First-principles data

According to r²SCAN, Pd2InPb3 (space group Fmm2) has an enthalpy of formation of -0.27 eV atom⁻¹.
According to HSE, Nb4Co4Si3Ge (space group #215) has an enthalpy of formation of -0.54 eV atom⁻¹.
At the GGA-PBEsol level, BaSiGe (space group #198) shows an enthalpy of formation of -0.46 eV atom⁻¹.
According to rVV10, In5GaSe3S3 (space group #156) has an enthalpy of formation of -0.55 eV atom⁻¹.
According to r²SCAN, In4GaAsSb4 (space group I-4m2) has an enthalpy of formation of -0.25 eV atom⁻¹.
According to rVV10, Mg2Al2S2Se3 (space group P-3m1) has an enthalpy of formation of -1.20 eV atom⁻¹.
According to PBEsol+D3, SiGeBi2Te6 (space group #157) has an enthalpy of formation of -0.16 eV atom⁻¹.
At the MACE-MPA-0 (machine-learned potential) level, Mg2Pd2In3 (space group C2/m) shows an enthalpy of formation of -0.42 eV atom⁻¹.
At the HSE level, LaSeO3F (space group #11) shows an enthalpy of formation of -2.47 eV atom⁻¹.
At the GGA-PBEsol level, Ba3LaSr4Zn2 (space group Amm2) shows an enthalpy of formation of -0.04 eV atom⁻¹.
At the vdW-DF-C09 level, Y3WHf3N8 (space group #166) (remark: doubtful: it includes the strain energy of another functional's geometry) shows an enthalpy of formation of -1.94 eV atom⁻¹.
At the PET-OMAD-S (machine-learned potential) level, NbSn2Se6 (space group C2/m) (remark: doubtful: it includes the strain energy of another functional's geometry) shows an enthalpy of formation of -0.46 eV atom⁻¹.
According to SG4, Ti3TaAl2C2 (space group #156) (remark: doubtful: it includes the strain energy of another functional's geometry) has an enthalpy of formation of -0.73 eV atom⁻¹.
According to HSE, In2Al2PAs3 (space group P3m1) has an enthalpy of formation of -0.47 eV atom⁻¹.
According to BEEF-vdW, Nb4VGa3 (space group #140) (remark: doubtful: it includes the strain energy of another functional's geometry) has an enthalpy of formation of -0.31 eV atom⁻¹.
At the r²SCAN level, W3Mo3Cr2N8 (space group #156) shows an enthalpy of formation of -0.41 eV atom⁻¹.
According to GGA-PBEsol, BaMgZn2 (space group #166) has an enthalpy of formation of -0.12 eV atom⁻¹.
According to MACE-MPA-0 (machine-learned potential), Re8CrFeSi6 (space group #121) has an enthalpy of formation of -0.21 eV atom⁻¹.
According to HSE06+D3(BJ), TiSn4Se10 (space group #164) has an enthalpy of formation of -0.59 eV atom⁻¹.
At the HSE level, Zn2HgIn3P3S3 (space group #8) shows an enthalpy of formation of -0.49 eV atom⁻¹.
At the vdW-DF2 level, Ir4As4TeSe3 (space group #146) shows an enthalpy of formation of -0.27 eV atom⁻¹.
According to HSE, TiCo6Si6 (space group P6/mmm) (remark: doubtful: it includes the strain energy of another functional's geometry) has an enthalpy of formation of -0.35 eV atom⁻¹.
According to DFT-LDA, Cs2ScCoBr6 (space group #164) (remark: doubtful: it includes the strain energy of another functional's geometry) has an enthalpy of formation of -1.77 eV atom⁻¹.
According to r2SCAN+rVV10, WIr3 (space group #221) (remark: doubtful: it includes the strain energy of another functional's geometry) has an enthalpy of formation of -0.29 eV atom⁻¹.